First-principles data

DFT-r2SCAN run on Be3Ag2O4 [R-3m, #166] finished: incompressibility = 144 GPa
r²SCAN+rVV10 run on NaAgNi2V2O8 [P21/m] finished: atomic volume = 12.4 Å³ per atom
DFT-r2SCAN run on AlMg2Ge2P5 [C2221, #20] finished: incompressibility = 75 GPa
DFT-HSE06 run on SnCaRb2O4 [I-4, #82] finished: calculated energy band gap = 4.39 eV